Formula, Space group, System, Functional, Remark, Result
SiH₃I(a) → SiH₃(a) + I(a) on Si-terminated C54-TiSi₂(111) with 15.4 atoms/nm² of predeposited Si, -, 1.36 nm² cell, rev-vdW-DF2, this method missed its lab check on clean surfaces' barriers; the surface itself rearranges; the layer is metastable, activation barrier from the adsorbed reactant 0.39 eV; energy of the transition state relative to the gas-phase reactant -0.12 eV
"fluorite CoSi2(211) with a flat, clean surface", -, primitive surface cell, r2SCAN + Boltzmann transport, this method missed its lab check on pure metals, "diffuseness 1 - p of electron scattering (share of drift momentum lost, 0 if specular) 0.491; added resistivity times thickness per surface of a thick film (averaged over current directions) 8.82 μΩ cm nm; added resistivity times thickness per surface of a thick film (current along [01-1]) 5.78 μΩ cm nm; added resistivity times thickness per surface of a thick film (current along [1-1-1]) 11.87 μΩ cm nm; diffuseness 1 - p of electron scattering (share of drift momentum lost, 0 if specular) (before relaxation) 0.529; added resistivity times thickness per surface of a thick film (if it were fully diffuse) 17.97 μΩ cm nm"
β-Si₃N₄ (0001) surface without adsorbates, -, "surface Si atom (bonded to 3 N, and to C of the adsorbate; 0.2 Å below the adsorbate-free surface's top heavy atom; Si-N 1.62 to 1.88 Å, Si-adsorbate C 1.92 Å) beside reacted SiMe3(NMe2) (split into C4H11NSi (on N and Si), H (on N) and CH3 (on Si)), coverage 0.67 per nm²", r2SCAN ΔSCF on r2SCAN+rVV10 geometries, "its lab check passed, but had no case like this; the surface is metastable, as it has a lower form; other products may be lower", "core-level Si 2p3/2 binding energy (from the vacuum level of the adsorbate-free surface, calibrated to one measured line) 106.23 eV; core-level Si 2p3/2 binding-energy shift (relative to the substrate's own line) -0.58 eV; initial-state part of the Si 2p3/2 shift (relative to the substrate's own line) -0.50 eV; final-state (screening) part of the Si 2p3/2 shift (relative to the substrate's own line) -0.08 eV"
F substituting for one Si atom at a depth of 5.6 Å in Si-terminated ZrSi₂(021), -, axes c < a < b, rev-vdW-DF2, -, height of F above the clean surface's top atoms -5.38 Å; displacement of F from the lattice site 0.59 Å; distance from F to the nearest Zr 2.26 Å; Bader charge of F -0.84 e; largest displacement of a host atom 0.34 Å
CaCu2Si2, I4/mmm, r2SCAN structure, DFT-HSE06, -, mean Fermi velocity 10.1 ×10⁵ m/s
the aqueous cleavage of the In-O bond of In(OH)2(H2O)-OIn(OH)2(H2O) (a cluster model of In2O3) by HCl, -, "3 further explicit waters, etchant at 1 mol/L, its parts already together, a path on which the metal first binds the new group", r2SCAN-D4/SMD//B3LYP-D4, "this method missed its lab check; the metal has fewer neighbors than in many solids, so may react far more easily than its film; the metal may hold too few waters; ωB97M-V's barriers on metals are below measured ones; forms with a further bridge, which can be much lower, were left out", "Gibbs energy barrier at 25 °C (largest rise from the reactants or any minimum reached first) 31.0 kJ/mol; log10 of the Eyring rate per bond in s⁻¹ (25 °C, 1 mol/L of preassociated etchant) 7.4"
cuprite (Cu₂O), -, cadmium at the copper position, DFT-HSE06, "spin-orbit coupling matters here, and is left out; a charge may not be stable; this method missed its lab check", transition level above valence band (0/-1) 1.96 eV; transition level below conduction band (0/-1) 0.07 eV
polar orthorhombic (Pca21) ZrO₂ with Sr on 3.12% of the cation sites and compensating vacancies on 1.56% of the O sites, -, "(001) film at +1% biaxial strain, one quasi-random Zr31SrO63 cell, uniform polarization reversal with oxygen crossing the cation planes, through Pbcm", DFT (LDA), not checked against measurements, "switching barrier 129.7 meV per formula unit; energy of the reversed state relative to the start, with the dopants left in place -0.1 meV per formula unit; spontaneous polarization (half the charge switched along c) 65.0 μC/cm²"
clean (111) surface of copper, -, "O atom (bonded to S) of intact adsorbed MeSO3H, coverage 1.14 per nm²", r2SCAN+rVV10, -, bond length O-S 1.42 Å; height above the adsorbate-free surface's top heavy atom 4.6 Å
α-MoO₃(010) (initially bare) after replacement of 1.5 O/nm² with 2 F per O, -, "reaction O(surface) + 2 HF(g) → 2 F(surface) + H2O(g), 1.29 nm² cell", r2SCAN+rVV10, not checked against measurements; the slab may be too thin, mean reaction energy (from zero up to this coverage) -0.32 eV; mean reaction energy (from 0.8 per nm² up to this coverage) -0.64 eV
an isolated pair of neutral Zn and Nb atoms, -, "lowest electronic state found, head-on collision, by centre-of-mass energy", scalar-relativistic MP2, not checked against measurements, distance of closest approach (at 1 eV) 2.098 Å; distance of closest approach (at 3 eV) 1.896 Å; distance of closest approach (at 30 eV) 1.343 Å; distance of closest approach (at 100 eV) 1.059 Å
Ti in place of one Nb atom 1.2 Å below the Si-terminated NbSi2(10-12) surface, -, -, rev-vdW-DF2, -, height of Ti above the clean surface's top atoms -1.17 Å; displacement of Ti from the lattice site 0.02 Å; distance from Ti to the nearest Si 2.56 Å; Bader charge of Ti 1.14 e; largest displacement of a host atom 0.04 Å
amorphous-phase AlOF, -, "reaction AlBr* + F* + SiBr4(g) → AlBr2* + SiFBr3(g) at a top Al atom (originally bonded to 4 F and 2 O), in a rebuilt form of the surface, 1.39 nm² cell", rev-vdW-DF2//r2SCAN+rVV10, not checked against measurements; a state may be metastable; one site of one small amorphous model, reaction energy of the ligand's uptake 0.05 eV
dissociation of gaseous SeCl₂⁺ into SeCl and Cl⁺, -, -, ωB97M-V//ωB97X-D3(BJ), not checked against measurements, dissociation energy at 0 K 6.20 eV
4H-SiC, P63mc, "W on Si's site, 4H polytype, charge +1, spin 1/2, on the quasi-cubic site of Si, about Cs symmetry, nucleus: C with 3 Si at 1.89 to 1.91 Å and 1 W at 2.01 Å, 2.01 Å from the atom with the most spin", r2SCAN on HSE06 geometries, in a test radical the isotropic part was over 25% off the all-electron value, isotropic ¹³C hyperfine coupling a -12.1 MHz; axial ¹³C hyperfine coupling b (A∥ = a + 2b) 1.71 MHz
amorphous HfO2 with 6.7 OH per nm², -, "HfCl4 adsorbed on a full inhibitor layer of (dimethylamino)trimethylsilane (bound by SiMe3(NMe2) + H* → SiC3H9* + C2H7N; 2.5 per nm²), less one molecule per cell,, 1.19 nm² cell", transition-state theory on HSE06-D3(BJ)//r2SCAN+rVV10, not checked against measurements; one patch of a glass that a learned potential made; with estimated vibrations, Arrhenius activation energy of molecular desorption (250 °C) 2.70 eV; log10 of the rate constant of molecular desorption in s⁻¹ (150 °C) -14.0; log10 of the rate constant of molecular desorption in s⁻¹ (250 °C) -7.8; log10 of the rate constant of molecular desorption in s⁻¹ (350 °C) -3.6
a-InZnO (In:Zn = 1:5), -, "In atom (bonded to 5 O; 3.60 Å from the defect) at interstitial H (charge +1; as a hydroxyl; nearest metals Zn at 2.4 Å, In at 2.8 Å, Zn at 2.8 Å, Zn at 2.8 Å and In at 2.9 Å)", HSE06 on r2SCAN geometries, "such values missed their lab check, which had only other elements; a learned potential made the glass; includes a lasting rearrangement of the glass", quadrupole coupling C_Q of ¹¹⁵In -184 MHz
the reaction NH3* → NH2* + H* on Si-terminated hexagonal MoSi2(10-11), -, -, optB88-vdW//rev-vdW-DF2, the same calculation in rev-vdW-DF2 missed its lab check, activation barrier from the adsorbed reactant 0.88 eV; energy of the transition state relative to the gas-phase reactant -0.03 eV
CO₂ adsorbate on the Ni/Si-terminated NiSi(111) facet, -, -, detailed balance with unit sticking on rev-vdW-DF2, this method missed its lab check on binding energies, log10 of the desorption rate constant in s⁻¹ (200 °C) 6.9; log10 of the desorption rate constant in s⁻¹ (300 °C) 8.5; log10 of the desorption rate constant in s⁻¹ (400 °C) 9.6
CuAl, C2/m, "interstitial Cu, cell with β = 125°", DFT-r2SCAN, this method missed its lab check on diffusion in compounds, "migration barrier (along b) 1.35 eV; activation energy of diffusion, formation plus migration (along b, stoichiometric crystal at 300 °C) 1.88 eV"
gas-phase ion-pair formation e⁻ + AsH(NHMe)2 → AsH(NHMe)⁻ + NHMe⁺ (rearranged) + e⁻, -, -, B2GP-PLYP-D3(BJ)//ωB97X-D3(BJ), not checked against measurements, thermochemical threshold energy at 0 K 7.74 eV
gas-phase reaction between ZrCl₄ and CH₃ yielding ZrCl₃ and CH₃Cl by abstraction, -, -, PBE0-D3(BJ)//ωB97X-D3(BJ), the same calculation in ωB97M-V missed its lab check on activation energies; the saddle lies below the separated products, "activation enthalpy at 298 K (from separated reactants, doublet path) 77.6 kJ/mol"
otherwise clean Si(001)-2×1, -, "reaction SiH2* → Si* + H2(g) (elimination from an adsorbed fragment; the group's H leaves with one of its own H atoms) bridging the two atoms of one dimer (Si and Si), 2.36 nm² cell", rev-vdW-DF2//r2SCAN+rVV10, not checked against measurements; a higher saddle may lie on the way, "activation barrier 1.51 eV; reverse barrier (from the adsorbed products) 0.16 eV; overall barrier (largest rise from any state to a later one, desorption included) 1.56 eV"
a vacancy of As in free-standing monolayer arsenene (buckled honeycomb), -, -, r2SCAN+rVV10 + spin-orbit coupling, such values missed their lab check, transition level above valence band (0/-1) 1.41 eV; transition level below conduction band (0/-1) 0.38 eV; transition level relative to the vacuum level (0/-1) -4.13 eV
"AlMe2Cl adsorbed on hydroxylated MgO(111), with 13.1 bridging OH per nm²", -, "coverage 1.09 per nm², intact", HSE06-D3//r2SCAN+rVV10, "not checked against measurements; counts from the monomer, though the vapour can be largely dimers", adsorption energy (negative if bound) -2.28 eV
gaseous InH3(NMe3), -, name: trihydrido(trimethylamine)indium, B2GP-PLYP-D3(BJ)//ωB97X-D3(BJ), not checked against measurements; the ion is at best metastable; a dipole-bound anion wouldn't show in this basis, adiabatic electron affinity (the anion is in loosely held pieces) -0.37 eV
reaction dmbd* + O* → CH3C(CH2)C(CH2)CH2* + OH* on Ru(10-15), -, "dmbd: 2,3-dimethylbutadiene", optB88-vdW//rev-vdW-DF2, the same calculation in rev-vdW-DF2 missed its lab check, activation barrier from the separately adsorbed reactants 1.89 eV
gas-phase dissociation BCl3(PMe3)⁻ (in loosely held pieces) → BCl2(PMe3) + Cl⁻, -, -, ωB97M-V//ωB97X-D3(BJ), not checked against measurements; the ion is at best metastable; a dipole-bound anion wouldn't show in this basis, dissociation energy at 0 K 0.58 eV
reaction acac* → CH3CCHC(CH3)O* + O* on Al-terminated RuAl(100), -, acac: acetylacetonate, RPBE//rev-vdW-DF2, not checked against measurements, reaction energy (each species adsorbed separately) -0.19 eV
substrate-free alpha-Al₂O₃ film (R-3c corundum) with (11-20) orientation and 6 layers of cations, -, "indexed on a 4.8 × 4.8 × 13.0 Å cell, with 2 × (O replaced by 2 F) on each face per 36 Å² cell", one-shot HSE06 on r2SCAN+rVV10 orbitals and geometries, not checked against measurements; the k-mesh can miss a band edge, ionisation energy (mean of both faces) 10.20 eV; electron affinity (mean of both faces) 2.96 eV; theoretical band gap (counting any surface states) 7.24 eV
"Y,Nb-codoped polar orthorhombic ZrO₂ (Pca2₁) with 6.25% Y and 6.25% Nb on the cation sites", -, "(001) film at +2% biaxial strain, one quasi-random Zr28Y2Nb2O64 cell, single domain, axis 1 the long one and 3 along the polarization as counted from fluorite", DFT (LDA), not checked against measurements, elastic constant C11 292 GPa; elastic constant C22 360 GPa; elastic constant C33 329 GPa; elastic constant C23 111 GPa; elastic constant C13 89 GPa; elastic constant C12 98 GPa
vapor-phase conversion of WF₆ to W(CH₃CH(CH₃)O)F₅ by protonolysis with CH₃CH(CH₃)OH (byproduct HF), -, -, transition-state theory with Eckart tunneling on PW6B95-D3(BJ)//ωB97X-D3(BJ), the same calculation in ωB97M-V missed its lab check on rates, "log10 of the rate constant in cm³ molecule⁻¹ s⁻¹ (100 °C, high-pressure limit) -21.8; log10 of the rate constant in cm³ molecule⁻¹ s⁻¹ (200 °C, high-pressure limit) -20.4; log10 of the rate constant in cm³ molecule⁻¹ s⁻¹ (300 °C, high-pressure limit) -19.4; log10 of the rate constant in cm³ molecule⁻¹ s⁻¹ (400 °C, high-pressure limit) -18.8"